Computed values

crystal	symmetry	theory	remark	energy relative to the composition-weighted average of Ru2Ni3Al5 and Ru2Ni3Si5 in their Cmmm forms [meV per atom]
Ru2Ni3AlSi4	Cmmm	MACE-MPA-0 (machine-learned potential)	doubtful: the cell and its end members may not have kept one structure	-36.04